DFT results

| formula | symmetry | theory | absorptive part ε_2 of the interband dielectric function averaged from 800 to 2500 nm |
|---|---|---|---|
| Y2InAl2 | Cmmm | r2SCAN meta-GGA | 22 |
| Sc2MgIr4Ga | P4/mmm, #123 | r2SCAN meta-GGA | 19 |
| Ga2SnSb | I-42d, #122 | r²SCAN+rVV10 | 13 |
| Mg3RhAg2 | P4/mmm, #123 | r2SCAN meta-GGA | 40 |
| Ca3PdAl3Ge2 | P-62m | r2SCAN meta-GGA | 19 |
| Y4As2PS | P2/m, #10 | r2SCAN meta-GGA | 0.58 |
| Y2InSe | Cmcm, #63 | r²SCAN+rVV10 | 25 |
| ZrMnCoSi2 | I-4m2, #119 | r2SCAN meta-GGA | 24 |
| YCoGa5 | P4/mmm, #123 | r2SCAN meta-GGA | 29 |
| Mn6RuRh | P4/mmm | r2SCAN meta-GGA | 32 |
| BaZnSi | P63/mmc, #194 | r2SCAN meta-GGA | 14 |
| Ti3Rh2Pd2 | C2/m, #12 | r2SCAN meta-GGA | 43 |
| Pa2NiC2 | I4/mmm | r2SCAN meta-GGA | 21 |
| Hf6SnSb2 | P-62m, #189 | r2SCAN meta-GGA | 35 |
| MgRuBi | I4/mmm, #139 | r2SCAN meta-GGA | 11 |
| Rh2GaP | P21/c, #14 | r2SCAN meta-GGA | 22 |
| ZrPd5Au2 | Pbam, #55 | r2SCAN meta-GGA | 42 |
| ordered Hf0.5Zr0.5Ag2 | P4/mmm, #123 | r2SCAN meta-GGA | 28 |
| MoNiP2 | Pnma, #62 | r2SCAN meta-GGA | 33 |
| LaRhBi | Pnma, #62 | r2SCAN meta-GGA | 17 |
| NbNiAuAl | P4mm, #99 | r2SCAN meta-GGA | 23 |
| ordered Mg0.5Zn2.5Ga4 | I-4, #82 | r2SCAN meta-GGA | 100 |
| Ti3C2 MXene | P63/mmc, #194 | r2SCAN meta-GGA | 30 |
| Ir11Zn6B6 | Pmmm, #47 | r2SCAN meta-GGA | 28 |
| Ca2TlN | Cmcm, #63 | r2SCAN meta-GGA | 13 |
| Ti6MoRu5 | Immm, #71 | r2SCAN meta-GGA | 17 |
| LaCuAl3 | I-4m2 | r2SCAN meta-GGA | 27 |
| Mo3Rh5 | Amm2 | r2SCAN meta-GGA | 73 |
| Mo2Al8Si | C2/m, #12 | r2SCAN meta-GGA | 25 |
| Sc3Ge2 | P4/mbm | r2SCAN meta-GGA | 22 |
| La2Rh4GaSn3 | P-4m2, #115 | r2SCAN meta-GGA | 36 |
| CaAu11Al | C2/m, #12 | r2SCAN meta-GGA | 45 |